Simulation summary

PaRu3 (space group #221) was studied in PBE, where its magnetization M equals 0.0 μ_B/atom.
Li4TeI2(0001) surface (space group #164) was studied in r2SCAN+rVV10, where its ionization potential equals 6.3 eV.
TlBiO2(NO3)2 (space group #2) was studied in r2SCAN+rVV10, where its volume equals 12 Å³/atom.
MnAl6 (space group Cmcm) was studied in r2SCAN, where its maximum magnetic moment on an individual atom equals 1.63 μ_B, its μ0M equals 0.00 T, its absolute spin polarisation at the Fermi level equals 0.0 % and its min(E_non-FM) − EFM equals -39 meV per magnetic atom.
KLiBeS2 (space group #119) was studied in r2SCAN, where its mass density equals 2.17 g/cc, its formation energy ΔEcp relative to the most competing phases equals 45 meV per atom and its cohesive energy of the solid equals 3.76 eV atom⁻¹.
BaLaAu2Ge2(01-12) surface (space group #164) was studied in PBE, where its surface energy γ equals 0.7 J m-2.
YN (space group P63/mmc) was studied in r2SCAN, where its mass density equals 5.71 g/cc and its cohesive energy of the solid equals 6.05 eV atom⁻¹. Measurements on YN (Fm-3m) find a cohesive energy of 1197 kJ/mol, or 6.203 eV per atom (heats of formation). Measurements on YN (cubic, Fm-3m) find a density of 5.9 g/cm³ (theoretical (fully dense) density).
Within r2SCAN+rVV10, HgSnAs2 (space group #122) is found to have a mass density of 6.93 g/cc, a formation energy ΔEcp relative to the most competing phases of 18 meV per atom, a cohesive energy of the solid of 2.62 eV atom⁻¹ and a density of states at the Fermi level of 0.01 per eV per atom.